First-principles data

## Ca3Y3AgS8 in R-3m
DFT (r2SCAN) results
mean Bader basin volume (Ag): 18.9 Å³
mean Bader basin volume (Ca): 13.4 Å³
mean Bader basin volume (Y): 14.4 Å³
mean Bader basin volume (S): 30.9 Å³

## V4GaSiC2 in P-6m2, No. 187
DFT (r2SCAN) results
mean Bader charge (V): 1.23 e
mean Bader charge (Ga): -0.63 e
mean Bader charge (Si): -0.79 e
mean Bader charge (C): -1.76 e